Simulation summary

TASK on r²SCAN geometries predicts that InGaZnO4 (R3m) with Ti on 25% of the Zn sites (3.1×10²¹ cm⁻³) (crystal with Ga and Zn in separate layers, periodic array of neutral dopants, at the undoped r2SCAN lattice, site symmetry m, no spin-orbit coupling) (remark: not checked against measurements; another form is close in energy, and other methods may prefer it; dopant states pin the Fermi level, so the carrier count is an estimate; the valence band edge is ill-defined) has a mean energy of the fourth-lowest majority-spin Ti d level in the conduction band (above the valence band edge) of 5.83 eV, a bottom of the fourth-lowest majority-spin Ti d level in the conduction band (above the valence band edge) of 5.20 eV, a top of the fourth-lowest majority-spin Ti d level in the conduction band (above the valence band edge) of 7.43 eV, a filling of the fourth-lowest majority-spin Ti d level in the conduction band of 0.0 % and a share on Ti of the fourth-lowest majority-spin Ti d level in the conduction band of 63 %.